Calculated properties

When a gain peak (mostly the scissor of CH2 bonded to C and Mo) in the infrared difference spectrum (after less before, reacting groups only, field normal to the surface, 20 cm-1 line width) of the step O-MoCl4* + BEt3 → O-MoEtCl3* + BEt2Cl (earlier: MoCl5 binds at O-H and loses Cl as HCl) on α-cristobalite SiO2(101) with a single-silanol density of 4.9 nm⁻² (1.6 nm² cell) is calculated with r²SCAN+rVV10 (remark: not checked against measurements; the product may have lower forms), the IR intensity gain per cell, expressed as a single line of equal peak height is 3.5 km/mol.